First-principles data

Calculations on SnCd2Sc (No. 123) with r²SCAN yield a product of resistivity and electron mean free path along the least favourable axis of 18.5 ×10⁻¹⁶ Ω m².
Calculations on Al2VTi2 (No. 38) with r²SCAN yield a product of resistivity and electron mean free path along the least favourable axis of 40.4 ×10⁻¹⁶ Ω m².
Calculations on In2Cu9Hf (No. 166) with r²SCAN yield a product of resistivity and electron mean free path along the least favourable axis of 13.3 ×10⁻¹⁶ Ω m².
Calculations on ZnCu3Ca2 (No. 69) with r²SCAN yield a product of resistivity and electron mean free path along the least favourable axis of 15.6 ×10⁻¹⁶ Ω m².
Calculations on Au3Pd2Sc3 (No. 189) with r²SCAN yield a product of resistivity and electron mean free path along the least favourable axis of 19.1 ×10⁻¹⁶ Ω m².
With r²SCAN, we obtain for ThRhAl (P-62m) a product of resistivity and electron mean free path along the least favourable axis of 27.5 ×10⁻¹⁶ Ω m².
Calculations on ordered Ba0.8Ca0.2Zn (No. 123) with r²SCAN yield a product of resistivity and electron mean free path along the least favourable axis of 32.5 ×10⁻¹⁶ Ω m².
With r²SCAN, we obtain for La2Pt4Sb3As (P-4m2) a product of resistivity and electron mean free path along the least favourable axis of 60.7 ×10⁻¹⁶ Ω m².
With r²SCAN, we obtain for In3Ti4Hf2 (No. 12) a product of resistivity and electron mean free path along the least favourable axis of 58.1 ×10⁻¹⁶ Ω m².
With r²SCAN, we obtain for Ga4Au3ScLa2 (No. 115) a product of resistivity and electron mean free path along the least favourable axis of 31.4 ×10⁻¹⁶ Ω m².
Calculations on Al4IrY2Ge2 (No. 139) with r²SCAN yield a product of resistivity and electron mean free path along the least favourable axis of 87.3 ×10⁻¹⁶ Ω m².
Calculations on Zr2AgAl3 (R-3m) with r²SCAN yield a product of resistivity and electron mean free path along the least favourable axis of 17.8 ×10⁻¹⁶ Ω m² and a spin polarisation of the current of -6 %.
With r²SCAN, we obtain for Ga2AgCuCa (No. 119) a product of resistivity and electron mean free path along the least favourable axis of 10.2 ×10⁻¹⁶ Ω m².
With r²SCAN, we obtain for Al4NiCo2 (No. 166) a product of resistivity and electron mean free path along the least favourable axis of 47.9 ×10⁻¹⁶ Ω m².
With r²SCAN, we obtain for Pt2SrAs2 (No. 14) a product of resistivity and electron mean free path along the least favourable axis of 40.4 ×10⁻¹⁶ Ω m².
With r²SCAN, we obtain for CuPdAs6 (No. 12) a product of resistivity and electron mean free path along the least favourable axis of 25.4 ×10⁻¹⁶ Ω m².
Calculations on Ni4CoSc5 (No. 123) with r²SCAN yield a product of resistivity and electron mean free path along the least favourable axis of 26.7 ×10⁻¹⁶ Ω m².
With r²SCAN, we obtain for Hf2CN (No. 123) a product of resistivity and electron mean free path along the least favourable axis of 11.6 ×10⁻¹⁶ Ω m².
Calculations on ordered Ga0.5Al0.5 (No. 141) with r²SCAN yield a product of resistivity and electron mean free path along the least favourable axis of 5.54 ×10⁻¹⁶ Ω m².
With r²SCAN, we obtain for AgCuPd2Mg4 (No. 166) a product of resistivity and electron mean free path along the least favourable axis of 9.06 ×10⁻¹⁶ Ω m².
Calculations on Ag2AuF3 (C2/m) with r²SCAN yield a product of resistivity and electron mean free path along the least favourable axis of 324 ×10⁻¹⁶ Ω m² and a spin polarisation of the current of -5 %.
With r²SCAN, we obtain for Zn16NiY2 (No. 160) a product of resistivity and electron mean free path along the least favourable axis of 21.2 ×10⁻¹⁶ Ω m².
Calculations on YScMg (Cmcm) with r²SCAN yield a product of resistivity and electron mean free path along the least favourable axis of 47.9 ×10⁻¹⁶ Ω m² and a spin polarisation of the current of -4 %.
Calculations on ordered Sc7Hf0.5Ti0.5 (No. 38) with r²SCAN yield a product of resistivity and electron mean free path along the least favourable axis of 32.6 ×10⁻¹⁶ Ω m² and a spin polarisation of the current of 36 %.